crystal  symmetry  case  method  remark  substitution energy [eV]
Hf3Zr3ZnBi2  P31m  P substituting for Bi, 1 in 12  r²SCAN  -  -1.52
Ni3Zn3Ga  R-3m  Si substituting for Ga, 1 in 4  SCAN+rVV10  doubtful: it includes the strain energy of another functional's geometry  -0.09
ZnGaNO  Pca21  P substituting for N, 1 in 8  HSE06  -  1.55
NiTiHfSi2  I-4m2, No. 119  Hf-site Sc (Sc_Hf), site fraction 1/5  vdW-DF2  -  -0.67
CdSe  Fm-3m, No. 225  Se-site Br (Br_Se), site fraction 1/16  r²SCAN+D3(BJ)-ATM+SOC  doubtful: it includes the strain energy of another functional's geometry  -0.67
RhTa  Pmma, No. 51  Ta-site Ti (Ti_Ta) (site 1 of 2), site fraction 1/12  r²SCAN+SOC  doubtful: it includes the strain energy of another functional's geometry  -0.45
Ca8Sb5Te  I-4, No. 82  Sb-site As (As_Sb) (site 1 of 2), site fraction 1/10  HSE06  -  -0.18
Sn2GaSb  I-42d, No. 122  Ga-site In (In_Ga), site fraction 1/8  HSE06  doubtful: it includes the strain energy of another functional's geometry  0.23
Ta3W2Mo2P7  P3m1  Ti substituting for W (site 1 of 2), 1 in 6  MACE-MPA-0 (machine-learned potential)  -  -1.89
Al5Rh2  P63/mmc, No. 194  Rh-site Mo (Mo_Rh) (12-fold site), site fraction 1/8  r²SCAN  -  2.71
PdBi2MnO6  R3  Cr substituting for Mn, 1 in 4  r²SCAN+rVV10  not the ground state; doubtful: the cells may be in different spin or electronic states, so their differences needn't come from the stated change  0.31
Ga2In2Mg  P4/mbm, No. 127  In-site Hg (Hg_In), site fraction 1/12  r²SCAN  -  0.16